Computed values

antipolar orthorhombic (Pbca) Hf0.5Zr0.5O2 doped with 3.12 cat.% Ca, charge-compensated by oxygen vacancies on 1.56% of the O sites (lattice-matched to the polar phase's (111) plane under -1% biaxial strain, own minimum-energy orientation, cation disorder from a single Zr16Hf15CaO63 SQS) was studied in r²SCAN+rVV10, where its Bader charge of Ca (average) equals 1.58 e, its Bader charge of Hf (average) equals 2.72 e, its Bader charge of Zr (average) equals 2.69 e and its Bader charge of O (average) equals -1.36 e.
Within r²SCAN+rVV10, tetragonal P42/nmc HfO2 with Ca substituting 3.12% of the cation sites and charge-compensating vacancies on 1.56% of the O sites (lattice-matched to the polar phase's (001) plane under 0% biaxial strain, own minimum-energy orientation, cation disorder from a single Hf31CaO63 SQS) is found to have a Bader charge of Ca (average) of 1.59 e, a Bader charge of Hf (average) of 2.73 e and a Bader charge of O (average) of -1.37 e.
Pca2₁ HfO2 with 6.25% Ca on cation sites, compensated by vacancies on 3.12% of O sites ((111) growth plane, +2% biaxial strain, disorder represented by a single quasi-random Hf30Ca2O62 supercell) was studied in r²SCAN+rVV10, where its Bader charge of Ca (average) equals 1.59 e, its Bader charge of Hf (average) equals 2.73 e and its Bader charge of O (average) equals -1.37 e.